Calculated properties

| Crystal | Space group | Functional | Result |
|---|---|---|---|
| Th3C2Br | P63/mmc | the Boltzmann equation for a metal (on r²SCAN's electron-phonon coupling, with PBEsol's spin-orbit correction) | electron mean free path λ at 300 K (r2SCAN, with any SOC correction) 2.2 nm; phonon-limited electrical resistivity at 300 K (r2SCAN, including any spin-orbit correction) 136.85 μΩ cm; line resistivity at 8 nm linewidth and 300 K (square cross-section, r2SCAN with any spin-orbit coupling correction) 110.6 μΩ cm; τ_Drude(300 K) 5.87 fs; resistivity anisotropy ρ_max/ρ_min (r2SCAN, with any spin-orbit correction) 10.77; minimum over directions of the phonon-limited resistivity ρ at 300 K (r2SCAN, with SOC correction if any) 95.47 μΩ cm |
| zirconium dodecaboride (ZrB12) | Fm-3m | phonons alone in r²SCAN, at 300 K | electron mean free path λ at 300 K (r2SCAN, with any SOC correction) 6.7 nm; phonon-limited electrical resistivity at 300 K (r2SCAN, including any spin-orbit correction) 19.95 μΩ cm |
| Sc2GaGe | Amm2 | phonons alone in r²SCAN, at 300 K | electron mean free path λ at 300 K (r2SCAN, with any SOC correction) 6.1 nm; phonon-limited electrical resistivity at 300 K (r2SCAN, including any spin-orbit correction) 27.70 μΩ cm |
| Zr5NiSn3 | P63/mcm | the Boltzmann equation for a metal (on r²SCAN's electron-phonon coupling, with PBEsol's spin-orbit correction) | electron mean free path λ at 300 K (r2SCAN, with any SOC correction) 1.3 nm; intrinsic (phonon-limited) resistivity ρ at 300 K 156.76 μΩ cm; line resistivity at 8 nm linewidth and 300 K (square cross-section, r2SCAN with any spin-orbit coupling correction) 79.8 μΩ cm; electron transport relaxation time τtr at 300 K (Drude model, r2SCAN, incl. any SOC correction) 3.8 fs; resistivity anisotropy ρ_max/ρ_min (r2SCAN, with any spin-orbit correction) 4.62; minimum over directions of the phonon-limited resistivity ρ at 300 K (r2SCAN, with SOC correction if any) 74.88 μΩ cm |
| ScNiIrSi3 | I4/mmm | the Boltzmann equation for a metal (on r²SCAN's electron-phonon coupling, with PBEsol's spin-orbit correction) | electron mean free path λ at 300 K (r2SCAN, with any SOC correction) 4.0 nm; intrinsic (phonon-limited) resistivity ρ at 300 K 48.60 μΩ cm; line resistivity at 8 nm linewidth and 300 K (square cross-section, r2SCAN with any spin-orbit coupling correction) 56.2 μΩ cm; electron transport relaxation time τtr at 300 K (Drude model, r2SCAN, incl. any SOC correction) 8.0 fs; resistivity anisotropy ρ_max/ρ_min (r2SCAN, with any spin-orbit correction) 1.92; minimum over directions of the phonon-limited resistivity ρ at 300 K (r2SCAN, with SOC correction if any) 40.82 μΩ cm |
| ScTi2N3 | Immm | phonons alone in r²SCAN, at 300 K | electron mean free path λ at 300 K (r2SCAN, with any SOC correction) 5.0 nm; intrinsic (phonon-limited) resistivity ρ at 300 K 18.81 μΩ cm |
| Zr2Be2Hg | P4/mbm | the Boltzmann equation for a metal (on r²SCAN's electron-phonon coupling, with PBEsol's spin-orbit correction) | electron mean free path λ at 300 K (r2SCAN, with any SOC correction) 8.3 nm; phonon-limited electrical resistivity at 300 K (r2SCAN, including any spin-orbit correction) 61.97 μΩ cm; line resistivity at 8 nm linewidth and 300 K (square cross-section, r2SCAN with any spin-orbit coupling correction) 80.8 μΩ cm; electron transport relaxation time τtr at 300 K (Drude model, r2SCAN, incl. any SOC correction) 23.5 fs; ρ_max/ρ_min over crystal directions 1.60; ρel-ph (T = 300 K, lowest-resistivity direction) 46.43 μΩ cm |
| Pt3Cu4Zn | Immm | the Boltzmann equation for a metal (on r²SCAN's electron-phonon coupling, with PBEsol's spin-orbit correction) | electron mean free path λ at 300 K (r2SCAN, with any SOC correction) 20.4 nm; intrinsic (phonon-limited) resistivity ρ at 300 K 8.72 μΩ cm; line resistivity at 8 nm linewidth and 300 K (square cross-section, r2SCAN with any spin-orbit coupling correction) 23.1 μΩ cm; electron transport relaxation time τtr at 300 K (Drude model, r2SCAN, incl. any SOC correction) 27.8 fs; resistivity anisotropy ρ_max/ρ_min (r2SCAN, with any spin-orbit correction) 1.85; minimum over directions of the phonon-limited resistivity ρ at 300 K (r2SCAN, with SOC correction if any) 6.35 μΩ cm |